DFT results

Calculations on the (001) surface of Ti8FeCu3 in P4/mmm with DFT (r2SCAN) yield a r²SCAN ΔE_ads(F) of -2.605 eV.
Calculations on triclinic Sc₃₀Sb₆NTe₃₀ in P1 (spin-paired calculation) with r2SCAN+rVV10 yield a crystal density of 5.48 g/cm³, an energy of cohesion of 4.69 eV per atom and a DOS at the Fermi level of 0.341 per eV per atom.
Calculations on triclinic ZnCu₂SiTe₂S₂ in P1 with HSE06+D3 yield a calculated direct band gap of 2.30 eV, a bandgap calculated with spin–orbit coupling (SOC) of 2.19 eV, a crystal density of 5.29 g/cm³ and a decomposition energy ΔEd (compound minus competing phases) of 32 meV per atom.
With DFT (r2SCAN), we obtain for Co8Rh15TiS32 in R3m a maximum magnetic moment on an individual atom of 2.12 Bohr magnetons, a spontaneous magnetization of 0.00 T, an absolute spin polarisation at the Fermi level of 19 % and a min(E_non-FM) − EFM of -75 meV per magnetic atom.
With HSE06+D3, we obtain for tetragonal MgCu₂GeTe₄ in I4̄2m a formation energy of -0.3 eV per atom.
With hybrid DFT (HSE06), we obtain for orthorhombic SrSi₂O₅ in Cmce a volume per atom of 10 Å3/atom.
With DFT (r2SCAN), we obtain for tetragonal CuAg₂SbTe₄ in I4̄ (remark: without spin-orbit coupling) a calculated electronic band gap of 0.0 eV.
Calculations on stannite CCdTS with r2SCAN+rVV10 yield a formation energy of -0.5 eV per atom.
With DFT (r2SCAN), we obtain for orthorhombic Ti₂LuNaO₆ in Pmn2₁ a total magnetic moment per atom of 0.0 μ_B/atom.
Calculations on the monoclinic HgAgSbSe₂(101) surface in P2₁/m with r2SCAN+rVV10 (remark: the crystal distorts in a learned potential) yield a CBM depth below vacuum (semi-local functional) of 4.03 eV and an ionisation potential from a semi-local functional of 4.32 eV.
With PET-MAD, on structures that it relaxed and DFT didn't, we obtain for the chalcopyrite copper gallium ditelluride(110) surface (remark: on (110), S next to Ga, H to Te) a MLIP activation barrier Ea for dissociation of adsorbed H₂S at MLIP-optimized geometries of 0.40 eV, a H₂S dissociation TS energy from a machine-learning potential on structures it optimized of -0.30 eV and a dissociative adsorption energy of H₂S with fragments on neighboring sites, relaxed and evaluated with a machine-learned potential of -0.55 eV.
With r2SCANh, we obtain for Bi15Sc16GaO48 in R3 a calculated electronic band gap of 4.2 eV.
Calculations on the monoclinic FeMo₁₁Si₂₄(110) surface in C2 with DFT (r2SCAN) (remark: may be polar) yield a surface energy per unit area of 2.0 J/m².
With DFT (r2SCAN), we obtain for monoclinic TiZr₄Ca₇O₁₆ in Cm (remark: the magnetic order is undecided) a maximum magnetic moment on an individual atom of 1.28 Bohr magnetons, a spontaneous magnetization of 0.06 T and a min(E_non-FM) − EFM of -2 meV per magnetic atom.
Calculations on cubic chromium monocarbide in Fm3̄m (spin-paired calculation) with DFT (r2SCAN) yield a crystal density of 6.40 g/cm³, an energy of cohesion of 5.27 eV per atom and a DOS at the Fermi level of 1.005 per eV per atom.
Calculations on rhombohedral Pd₄Zr₃ in R3̄ with DFT (r2SCAN) yield a crystal density of 9.18 g/cm³, a decomposition energy ΔEd (compound minus competing phases) of 19 meV per atom, an energy of cohesion of 5.49 eV per atom and a DOS at the Fermi level of 0.55 per eV per atom.
With DFT (r2SCAN), we obtain for Mg16Cr7N24Se in Pm a crystal density of 3.42 g/cm³, a decomposition energy ΔEd (compound minus competing phases) of 92 meV per atom and an energy of cohesion of 4.30 eV per atom.
Calculations on HfTi2C3 in P-3m1 with DFT (r2SCAN) yield a volume per atom of 11 Å3/atom.
Calculations on YWN2 in P-1 with hybrid DFT (HSE06) yield a calculated direct band gap of 0.91 eV.
Calculations on monoclinic CdNa₂SiO₄ in Pc with hybrid DFT (HSE06) yield a calculated electronic band gap of 4.2 eV.
Calculations on monoclinic Al₂Sc₄O₉ in P2₁/c with DFT (r2SCAN) yield a calculated electronic band gap of 4.9 eV.
Calculations on tetragonal Nb₄Ba₄O₁₁ in P4/mmm with DFT (r2SCAN) yield a formation energy of -2.9 eV per atom.
Calculations on triclinic MnRbO₂ in P1̄ with DFT (r2SCAN) yield a formation energy of -2.0 eV per atom.
Calculations on rhombohedral cadmium carbodiimide in R3̄m with G0W0 with the Bethe-Salpeter equation (from r2SCAN) yield a calculated G0W0+BSE optical gap of 3.77 eV, an energy of the lowest-lying direct excitonic state at the G₀W₀+BSE level of 3.79 eV and a calculated exciton binding energy Eb accounted for in the optical band gap of 0.37 eV.
Calculations on Pt2CuSn in P4/mmm with DFT (r2SCAN) yield a compression modulus of 193 GPa.
With DFT (r2SCAN), we obtain for cubic Sn₈PtPd₁₆Hf₇ in Fm3̄m a crystal density of 12.17 g/cm³, a decomposition energy ΔEd (compound minus competing phases) of 110 meV per atom, an energy of cohesion of 5.11 eV per atom and a DOS at the Fermi level of 0.29 per eV per atom.
Calculations on orthorhombic aluminium oxyfluoride in Pnma with hybrid DFT (HSE06) yield a total magnetic moment per atom of 0.0 μ_B/atom.
With hybrid DFT (HSE06), we obtain for monoclinic Gd₂Rb₂Sb₂Se₉ in C2/m a calculated direct band gap of 1.70 eV.
With r2SCAN+rVV10, we obtain for cubic Al₂Ti₃O in P4₁32 a calculated electronic band gap of 0.0 eV.
With DFT (r2SCAN), we obtain for cubic CaBa₂SeO₆ in Fm3̄m a formation energy of -2.4 eV per atom.
Calculations on orthorhombic Y₂SiP in Cmcm with DFT (r2SCAN) yield a calculated electronic band gap of 0.0 eV.
With r2SCAN+rVV10, we obtain for Ac2MnO5 in Pnma a shear modulus G of 77 GPa and an E-modulus of 194 GPa.